First-principles data

ordered ScIn0.5Al0.5O3 (R3, rhombohedral), R3 ordered phase, 100% dissimilar pairs by DFT-PBEsol (remark: doubtful: it includes the strain energy of another functional's geometry) → energy relative to the R3 ordering with 46% unlike pairs 13.50 meV/atom
ordered Cd0.5Zn0.5SnO3 (R3, rhombohedral), R3 ordered phase, 100% dissimilar pairs by MACE-MPA-0 (machine-learned potential) → energy relative to the R3 ordering with 46% unlike pairs 13.80 meV/atom
BiLi2NbO6 (R3, rhombohedral), R3 ordered phase, 23% dissimilar pairs by DFT-PBEsol → energy relative to the R3 ordering with 46% unlike pairs 81.03 meV/atom